DFT results

compound & case & theory & remark & C_Q (e²qQ/h) of ⁶⁷Zn [MHz] \\
\hline
a-InGaZnO4 (low density, 5.53 g/cc) & Zn atom (bonded to 5 O; 3.64 Å from the defect) at interstitial H (charge -1; as a hydroxyl; nearest metals Ga at 2.4 Å, Zn at 2.5 Å, In at 3.1 Å, Ga at 3.4 Å and Zn at 3.6 Å) & LAK on r2SCAN geometries & such values missed their lab check; a learned potential made the glass; metals trap two of the electrons, and in HSE06 such forms are almost never as stable as charge +1; includes a lasting rearrangement of the glass & 25.9 \\